First-principles data

Task: estimate the r2SCAN meta-GGA result for Al substituting for Co in WCo (P63/mmc) (1 in 18).
Answer: energy of substitution -0.44 eV

Task: estimate the HSE06 hybrid DFT result for As substituting for P (next to 2 Sc and 4 Zr) in ScZrP2 (P4/mmm) (1 in 16) (remark: doubtful: it includes the strain energy of another functional's geometry).
Answer: energy of substitution 0.40 eV

Task: estimate the r2SCAN meta-GGA result for Rb2SrZn2Se2S2 (Cm).
Answer: electron effective mass m* 0.28 m_e

Task: estimate the r2SCAN meta-GGA result for a neutral Co vacancy defect (Vac<sub>Co</sub>) (next to 8 Co, 2 Nb, 1 Ta and 1 W) in TaNbW<sub>2</sub>Co<sub>12</sub> (P3m1) (supercell of 48 atoms).
Answer: degree of spin polarisation around E<sub>F</sub> -20.45 % and maximum spin magnetic moment on a single atom 1.015 Bohr magnetons

Q: What does HSE06 hybrid DFT give for Zr substituting for Ti (13-fold site) in Ti6FeIn2 (P-62m) (1 in 18)?
A: The energy of substitution is -0.02 eV.

Task: estimate the r2SCAN meta-GGA result for BaCrS<sub>3</sub> (10-10) (P6<sub>3</sub>/mmc) (slab thickness = 5.7 Å).
Answer: net magnetic moment μ 0.40 Bohr magnetons per atom

Task: estimate the HSE06 hybrid DFT result for a Ge substitutional on Al (Ge<sub>Al</sub>) (5-fold site) in BaZnAl<sub>3</sub> (I4mm) (sublattice concentration 1/15).
Answer: energy of substitution -0.51 eV

Task: estimate the DFT (PBEsol) result for a neutral Ge vacancy in IrGe2 (Fm-3m) (24-atom cell).
Answer: density of states N(E) averaged over approximately E<sub>F</sub> ± 0.4 eV 0.508 states/eV per atom